First-principles data

r2SCAN+rVV10 run on otherwise H-covered 4H-SiC(0001) with bilayer steps, reaction B(CH3)3(g) → B(CH3)2* + CH3* (dissociative adsorption; B(CH3)2 goes to the C atom and CH3 to the Si atom) at an atom of a step's edge and the lower terrace's nearest (bare C and bare Si), 2.62 nm² cell finished: zero-point correction to E_ads before reaction = -0.01 eV, ZPE contribution to the overall reaction energy, from the separated reactants to the product = 0.04 eV
optB88-vdW on rev-vdW-DF2 geometries run on Co(0001) (clean surface), ordered monolayer of the sulfonic acid C10H5F17O3S (R-SO3H → RSO3* + ½ H2, R = 1H,1H,2H,2H-perfluorodecyl), 2.72 molecules per nm², 1 per cell (remark: not checked against measurements; noisy by about 0.05 eV) finished: substrate workfunction (WF) before SAM deposition = 5.23 eV
ωB97X-D3(BJ) run on product complex of the gas-phase protolysis Al(N(CH3)2)3 + N2H4 → Al(N(CH3)2)2(NH2NH) + HN(CH3)2, singlet finished: d(H–N) for the bond formed by the reaction = 1.03 Å, MBO of the H–N bond that forms in the reaction = 0.90
PBE0-D3(BJ)/SMD//B3LYP-D4 run on Si–O bond cleavage in SiF3-OHf(OH)3 (hafnium silicate cluster model) by OH⁻ in aqueous solution, 3 further explicit waters, etchant at 1 mol/L, associative path (remark: this method missed its lab check; the metal has fewer neighbors than in many solids, so may react far more easily than its film; the metal may hold too few waters; forms with a further bridge, which can be much lower, were left out) finished: ΔG‡ at 25 °C (maximum rise in G from the reactants or any prior minimum) = 46.4 kJ/mol, log₁₀(k_TST/s⁻¹) per bond (25 °C, [etchant] = 1 M) = 4.7
r2SCAN on r2SCAN+rVV10 geometries run on unsupported (-111) nanosheet comprising 6 cationic layers of m-Hf0.5Zr0.5O2 (P21/c), Hf and Zr in alternate planes, bare, doped with 1 Y for Hf and 1 interstitial H per 44 Å² cell, dopants in the outermost cation layer (remark: not checked against measurements) finished: solution energy for uptake of bixbyite Y2O3 and H2O and release of monoclinic HfO2 = -1.609 eV per Y, dopant-induced shift in the vacuum-level step ΔE_vac (dopant side minus far side) = -0.93 eV
ωB97M-V//ωB97X-D3(BJ) run on gaseous Re(OOH)F5 finished: spin multiplicity of the ground state = 2
DFT-HSE06 run on O-deficient site (V_O) with added F close to the a-Al2O3/a-In3GaZn2O8 interface, 6.7 Å into the amorphous In3GaZn2O8 from interface 2 (remark: one site in one model; the defect moves or rebonds away from this site; its depth differs with its charge) finished: F–Zn bond length, the shortest bond of the F atom, in charge state +1 = 1.975 Å, IAO partial charge on F (charge state +1) = -0.67 e
B3LYP-D4/C-PCM run on second intermediate in the aqueous cleavage of the Si-C bond of SiF3-CH2Cl (a cluster model of a low-k film, as made or after a plasma) by water, 3 further explicit waters, in pure water, associative path; at this point: adduct finished: silicon–carbon separation along the bond to the leaving group = 1.895 Å, Si–O distance to the incoming group = 1.690 Å, new bond–leaving group bond angle = 121 deg
rev-vdW-DF2 run on β-Si3N4(0001) with 6.0 NH2 and 6.0 NH per nm², band of the symmetric N-H stretch of hydrogen-bonded NH2 bonded to Si (mixed with the N-H stretch of weakly hydrogen-bonded NH bonded to two Si; one mode per cell) at the reacting site after the step N-H* + N-Hf(NH2)3* → (N)2Hf(NH2)2* + NH3 (earlier: HfCl4 binds at N-H and loses Cl as HCl, then NH3 replaces the grafted group's Cl with NH2, releasing HCl (three times)), 1.5 nm² cell (remark: such values missed their lab check in r2SCAN+rVV10; the product may have lower forms) finished: harmonic frequency ω = 3311 cm-1
rev-vdW-DF2 run on bare Al(111), ordered monolayer of the sulfonic acid C12H26O3S (R-SO3H → RSO3* + ½ H2, R = dodecyl) (remark: not checked against measurements; a thicker slab binds a little more weakly; a small difference, which magnifies errors) finished: incremental reaction energy per added molecule (3.63 → 4.15 nm⁻², negative if exothermic) = -2.8 eV, incremental reaction energy per added molecule (4.15 → 4.84 nm⁻², negative if exothermic) = -2.2 eV
rev-vdW-DF2//r2SCAN+rVV10 run on crystalline SiO2 in the α-cristobalite form, (101) face, with 4.9 F atoms/nm², ligand transfer F* + BI3 → I* + BFI2, which hands I to a top Si atom (originally bonded to 3 O and 1 F), 1.63 nm² cell (remark: not checked against measurements) finished: adsorption energy of the unreacted molecule (negative = exothermic) = -0.33 eV, energy of reaction between the separated reactants and the separated products = -0.05 eV, energy of the adsorbed product state with respect to the separated reactants = -0.37 eV, desorption energy of the product molecule = 0.32 eV
PBEsol ΔSCF on r2SCAN+rVV10 geometries run on (0001) face of wurtzite-structure ZnO after hydroxylation, carrying 5.6 OH bridges per nm², surface O atom (bonded to H and Zn, and to Sn of the adsorbate; accepting an H bond from O, donating an H bond to O; 0.7 Å above the adsorbate-free surface's top heavy atom) beside the adsorbed product of the step O-Sn(iPr)(NMe2)2* + H2O → O-Sn(iPr)(NMe2)(OH)* + HNMe2 (earlier: Sn(iPr)(NMe2)3 binds at O-H and loses NMe2 as HNMe2), coverage 0.92 per nm² (remark: its lab check passed, but had no case like this; the slab has an unscreened polarization field; the slab's own field lowers the top's lines by roughly 0.2 eV against the substrate's; the product may have lower forms) finished: binding energy E_b of the oxygen 1s level with respect to the vacuum level of the surface without adsorbates (calibrated to one measured line) = 534.29 eV, O 1s core-level shift with respect to the substrate line = 0.77 eV